formula, space group, system, functional, remark, result
"AlN(10-10), with one NH2 on each top Al and one H on each top N", -, "Ti atom (in Cl3Ti; bonded to 3 Cl, and to 2 N of the surface) of the adsorbed product of the step N-H* + TiCl4 → N-TiCl3* + HCl, coverage 1.08 per nm²", PBEsol ΔSCF on r2SCAN+rVV10 geometries, not checked against measurements; the product may have lower forms; less sure for a transition metal in a compound, titanium 2p3/2 core-electron binding energy shift (ΔCEBE) from Ti bonded to 4 Cl in gaseous TiCl4 -5.08 eV
vacancy on the Si site with added H near the Si3N4/Si(001) interface, -, "in the silicon, 1.2 Å away from interface 1", HSE, one site in one model; includes a wider rearrangement of the stack; the carrier is trapped on other atoms nearby; not checked against measurements, "energy released on binding a free H atom, with the defect in charge state -1 both before and after 4.02 eV; energy released on binding a free H atom, with the defect in charge state -2 both before and after 1.16 eV; E_b vs. free H atom (E_F at Si midgap, positive if bound) 4.02 eV; H binding energy with respect to the isolated atom, Fermi energy at the conduction-band edge of Si (positive if binding is favourable) 3.91 eV"
isolated neutral Hf–Hg atom pair, -, "lowest-lying state found, classical elastic scattering, repulsive part of the interaction, vs. relative kinetic energy", scalar-relativistic PBE0, not checked against measurements, cross section for momentum transfer at an energy of 100 eV 5.64 Å²; cross section for momentum transfer at an energy of 300 eV 3.70 Å²; cross section for momentum transfer at an energy of 1000 eV 2.21 Å²; cross section for momentum transfer at an energy of 3000 eV 1.30 Å²
"magnesium- and hafnium-codoped wurtzite GaN, with 16.7% and 16.7% of cation sites occupied, respectively", -, "(0001) film under -2% biaxial strain, one quasirandom Ga32Mg8Hf8N48 supercell, lowest of the unconstrained polarization-reversal paths found, 48 f.u. reversed", DFT-LDA, not checked against measurements, barrier height for polarization switching 87.8 meV per formula unit
interstitial oxygen near the interface between amorphous ZrO2 and the underlying amorphous SiO2, -, "a-ZrO2, 0.4 Å from interface 1, bonding 1 O + 1 Zr (charge +2) / 1 Si + 1 Zr (charge -2)", HSE, one site in one model; includes a wider rearrangement of the stack; not converged with the cell's size; this method missed its lab check; includes rebonding, "vertical CTL (+1 → 0) referenced to the VBM of a-ZrO2 3.44 eV; E_rel (q: +1 → 0, after the vertical transition) 2.12 eV; ΔQ = (Σ m_i ΔR_i²)^½ between charge states +1 and 0 10.7 amu^½ Å"
vitreous La2Si2O7, -, "reaction La-O + NH3 → La-NH2 + H-O of one molecule with one La-O bond, attack on the La of an LaO7 unit at one 2.36 Å bond chosen for a low saddle point, leaving O shared by 3 La at 109° and 110° to that bond", transition-state theory on r2SCAN+rVV10, not checked against measurements; a learned potential made the glass; other bonds change too; the attacked bond doesn't fully break; no tunnelling or back reaction, "common logarithm of the preexponential factor A in s⁻¹ (T = 25 °C, zero-point contribution included) 15.1; common logarithm of the preexponential factor A in s⁻¹ (T = 400 °C, zero-point contribution included) 14.0; common logarithm of the preexponential factor A in s⁻¹ (T = 900 °C, zero-point contribution included) 13.7"
rhombohedral perovskite lanthanum aluminum oxide, -, "complex of an interstitial H atom and Mg on the Al site, charge state 0", r²SCAN, such values missed their lab check, "initial-state chemical shift of the oxygen 1s binding energy for one atom 1.3 Å from the centre of the defect, referenced to the perfect lattice 1.61 eV; initial-state chemical shift of the oxygen 1s binding energy for one atom 1.6 Å from the centre of the defect, referenced to the perfect lattice -0.02 eV; initial-state chemical shift of the oxygen 1s binding energy for one atom 2.1 Å from the centre of the defect, referenced to the perfect lattice -0.37 eV; initial-state chemical shift of the oxygen 1s binding energy for one atom 2.2 Å from the centre of the defect, referenced to the perfect lattice -0.34 eV; initial-state chemical shift of the oxygen 1s binding energy for one atom 2.5 Å from the centre of the defect, referenced to the perfect lattice -0.34 eV; initial-state chemical shift of the oxygen 1s binding energy for one atom 2.7 Å from the centre of the defect, referenced to the perfect lattice -0.29 eV"
five-coordinate site of ScF3(100), -, "ligand transfer F* + Sn(acac)2 → acac* + SnF(acac), which hands acac to a top Sc atom (originally bonded to 5 F), surface area of 1.62 nm² per cell", r2SCAN+rVV10, the saddle covers only a later part of the step, Bader charge of the reacting Sc atom at the transition state 2.27 e; Bader charge of the reacting F atom at the transition state -0.76 e; Bader charge of the reacting Sn atom at the transition state 1.49 e
α-cristobalite SiO2(101) slab bearing 4.9 single silanols (≡Si-OH) per square nanometer of surface, -, "band of the Hf-O stretch of OH bonded to Hf (mixed with the motion of the slab's own bonds; the highest in wavenumber of 3 such; one mode per cell) at the reacting site before the step Hf-O-H* + InMe3 → Hf-O-InMe2* + CH4 (earlier: HfCl4 binds at O-H and loses Cl as HCl, then H2O replaces the grafted group's Cl with OH, releasing HCl (three times)), in-plane cell area of 1.6 nm²", rev-vdW-DF2, "such values missed their lab check in r2SCAN+rVV10; less sure, as it couples to atoms that were held", harmonic frequency ω 685 cm^-1
ZrO2, P42/nmc, "tetragonal structure, in tension along [110], other stresses relaxed", GGA-PBEsol, not checked against measurements; in r2SCAN an instability sets in before the peak, ε_eng at peak tensile stress 48.8 %
outdiffusion of atomic nitrogen at the aluminum/ruthenium-terminated RuAl(110) surface, -, "nitrogen at 1.3 atoms per nm², moving from its lowest energy minimum at depths of 2.15 to 4.3 Å to its lowest at depths up to 2.15 Å", BEEF-vdW on rescaled rev-vdW-DF2 geometries, not checked against measurements, "energy barrier for the entire pathway, neglecting zero-point vibrational energy 1.33 eV"
previously adsorbate-free (110) face of rutile-structure GeO2 in which 2 bromine atoms take the place of each of 0.9 oxygen atoms per nm², -, "reaction O(surface) + Br2(g) → 2 Br(surface) + 1/2 O2(g), surface area of 1.07 nm² per cell", rev-vdW-DF2//r2SCAN+rVV10, not checked against measurements; sensitive to the slab's thickness, average ΔE of reaction over the coverage range from zero to the present coverage 0.38 eV
molybdenum monophosphide (MoP), "P-6m2, no. 187", "freestanding 0.65 nm thick membrane with (11-20) surface orientation, made, 4-atomic-layer slab, ordered N adsorption on the top side at a coverage of 5.6 × 10¹⁴ atoms/cm²", r²SCAN, "not checked against measurements; magnetic here, unlike the bulk, perhaps spuriously", "energy of adsorption per nitrogen atom from 1/2 N2, negative when bound, neglecting zero-point vibrations -0.48 eV"
vapor-phase ligand metathesis of B(CH2CH3)2(CH3) with Zn(C2H5)2 giving B(CH2CH3)3 and Zn(C2H5)(CH3), -, -, transition-state theory with Eckart tunneling on ωB97M-V//ωB97X-D3(BJ), not checked against measurements, log10 of the reaction efficiency k/k_coll at 100 °C in the high-pressure limit -9.9; log10 of the reaction efficiency k/k_coll at 200 °C in the high-pressure limit -9.4; log10 of the reaction efficiency k/k_coll at 300 °C in the high-pressure limit -9.0; log10 of the reaction efficiency k/k_coll at 400 °C in the high-pressure limit -8.7
3C-SiC (F-43m) with Mg on 3.12% of the Si sites (1.5×10²¹ cm⁻³), -, "periodic array of neutral dopants, at the undoped r2SCAN lattice, no spin-orbit coupling", HSE06 on r2SCAN geometries, not checked against measurements; one dopant per cell can't show mixed charge states, number of free carriers each dopant contributes to the host bands 0.00
a-In-Ga-O (cation ratio In:Ga = 2:1), -, "O atom (of a hydroxyl; neighbours Ga at 2.02 Å (which has 5 O), In at 2.14 Å (4 O), In at 2.48 Å (6 O); H at 0.977 Å; 0.98 Å from the defect) at interstitial H (charge -1; as a hydroxyl; nearest metals Ga at 2.5 Å, In at 2.5 Å, In at 2.9 Å, In at 2.9 Å and Ga at 2.9 Å)", r²SCAN, "not checked against measurements; a learned potential made the glass; metals trap two of the electrons, and in HSE06 such forms are almost never as stable as charge +1; includes a lasting rearrangement of the glass; without the cell's charged background, about 0.2 eV higher per unit of positive charge; with the core hole its sign may differ", O 1s XPS binding energy shift (initial-state approximation) referenced to the mean of all O sites in the defect-free film 0.92 eV; initial-state O 1s core-level shift (CLS) from the same atom's binding energy in the pristine structure 0.58 eV
titanium(IV) carbide (TiC), "Fm-3m, no. 225", "Os on the C site, chemical-potential range limited by precipitation of the pure elements or by vacancies forming spontaneously, without other compounds as competing phases", PBEsol on r2SCAN geometries, not checked against measurements, heat of solution of bulk osmium at the Ti-rich limit 6.34 eV; heat of solution of bulk osmium at the C-rich limit 7.01 eV
dissociation of adsorbed AlH(CH3)Cl into AlH(CH3)* and Cl* on Al-terminated Ni2Al3(10-11), -, -, RPBE//rev-vdW-DF2, an earlier saddle may be higher, activation energy from the adsorbed reactant 0.26 eV; energy of the activated complex relative to the reactant in the gas phase -1.47 eV
reaction W((CH3)3CN)2(N(CH3)2)2(g) + 5/2 SiH3Cl(g) → WSi2(s) + 2 CH3C(CH2)CH3(g) + 2 CH3NCH2(g) + 1/2 SiCl2(g) + 2 H2(g) + 3/2 HCl(g) + 2 NH3(g), -, -, rev-vdW-DF2, "this method missed its lab check, putting depositions too far uphill", electronic energy of reaction 3.13 eV; reaction free energy at 200 °C with each gas at 1 bar -1.57 eV; reaction free energy at 300 °C with each gas at 1 bar -2.48 eV; reaction free energy at 400 °C with each gas at 1 bar -3.40 eV
a-In–Ga–Zn–O with cation ratio In:Ga:Zn = 3:2:1, -, "O atom (neighbours Ga at 1.87 Å (which has 4 O), Ga at 1.93 Å (4 O), In at 2.13 Å (6 O); 1.46 Å from the defect) at an O vacancy (charge +2; the missing O was bonded to 1 In and 2 Ga; nearest metals Ga at 1.7 Å, In at 2.4 Å, Ga at 2.9 Å, Ga at 3.0 Å and In at 3.4 Å)", LAK ΔSCF on r2SCAN geometries, "not checked against measurements; a learned potential made the glass; includes a lasting rearrangement of the glass; without the cell's charged background, about 0.2 eV higher per unit of positive charge", O 1s core-level binding energy shift relative to the O average in the defect-free film 0.79 eV
a-Ga-Zn-O (cation ratio Ga:Zn = 1:5), -, "Zn atom (neighbours O at 1.93, 1.93 and 2.00 Å; nearest metal Ga at 2.83 Å; 2.03 Å from the defect) at an O vacancy (charge +1; the missing O was bonded to 1 Ga and 3 Zn; nearest metals Ga at 1.7 Å, Zn at 2.0 Å, Zn at 2.6 Å, Zn at 2.8 Å and Ga at 3.2 Å)", LAK on r2SCAN geometries, not checked against measurements; a learned potential made the glass; the isotropic part lacks core polarization; this form is never the stable one in HSE06, A_iso(⁶⁷Zn) 93.0 MHz; ⁶⁷Zn hyperfine coupling A_xx (smallest-magnitude principal value) 83.0 MHz; principal value of A(⁶⁷Zn) with the second-largest magnitude 87.0 MHz; principal ⁶⁷Zn hyperfine coupling constant of largest magnitude 111 MHz
a-In-Zn-O (cation ratio In:Zn = 1:2), -, "O atom (bonded to 1 In and 3 Zn; 3.88 Å from the defect) at an O vacancy (charge +2; the missing O was bonded to 3 In and 1 Zn; nearest metals In at 2.2 Å, Zn at 2.2 Å, In at 2.5 Å, In at 2.5 Å and Zn at 3.2 Å)", HSE06 on r2SCAN geometries, such values missed their lab check; a learned potential made the glass; includes a lasting rearrangement of the glass, ¹⁷O quadrupolar coupling constant C_Q -0.98 MHz
a-In–Ga–Zn–O with cation ratio In:Ga:Zn = 1:1:2, -, "Zn atom (bonded to 4 O at 1.90 to 2.13 Å), no defects, quench #8", LAK on r2SCAN geometries, such values missed their lab check; a learned potential made the glass, QCC C_Q for Zn-67 30.8 MHz
amorphous In-Zn oxide (In:Zn = 1:5), -, "O atom (of a hydroxyl; neighbours Zn at 1.99 Å (which has 4 O), Zn at 2.04 Å (4 O), Zn at 2.07 Å (5 O); H at 0.999 Å; 1.0 Å from the defect) at interstitial H (charge +1; as a hydroxyl; nearest metals Zn at 2.3 Å, Zn at 2.4 Å, Zn at 2.6 Å, Zn at 2.7 Å and Zn at 2.8 Å), 1 eV broadening, energy scale calibrated to ZnO's measured peak", r2SCAN with half a core hole, not checked against measurements; a learned potential made the glass; includes a lasting rearrangement of the glass, "absolute height of the 1st of 3 peaks in the oxygen K-edge absorption spectrum 0.85 Mb; O K-edge XANES peak height (absolute cross section, 2nd of 3 peaks) 0.81 Mb; O K-edge XAS peak height (absolute cross section, 3rd of 3 peaks) 1.19 Mb"